Computed values

Crystal, Symmetry, Case, Method, Result
cubic NiSi2, No. 225, applied [001]–[110] shear of +2.25%, DFT-PBE, DOS within ~0.2 eV of E_F 0.306 states/eV per atom; average electron speed at the Fermi level 6.710 10⁵ m/s; strain energy 1.585 meV/atom; τ 1.718 GPa
monoclinic PdSnTe2S2, No. 10, -, WC, DOS within ~0.2 eV of E_F 0.231 states/eV per atom
VTaSi2, Immm, -, DFT-PBE, DOS within ~0.2 eV of E_F 0.579 states/eV per atom; average electron speed at the Fermi level 5.515 10⁵ m/s
hexagonal RuScB, No. 189, -, DFT-PBEsol, DOS within ~0.2 eV of E_F 0.766 states/eV per atom
hexagonal Al3Pd2La, No. 191, -, DFT-PBEsol, DOS within ~0.2 eV of E_F 0.468 states/eV per atom; G_Hill 57.82 GPa; E_Hill 148.6 GPa; second-order elastic constant C11 180.5 GPa; second-order elastic constant C12 68.27 GPa; second-order elastic constant C13 83.00 GPa
hexagonal MoTaSe4, No. 187, under biaxial strain of -0.75% in the (0001) plane, LDA+SOC, DOS within ~0.2 eV of E_F 0.408 states/eV per atom
W3NbS8, -, sheet, GFN1-xTB (tight binding), DOS within ~0.2 eV of E_F 0.505 states/eV per atom
orthorhombic Ni3Nb, No. 59, -, DFT (LDA), DOS within ~0.2 eV of E_F 0.652 states/eV per atom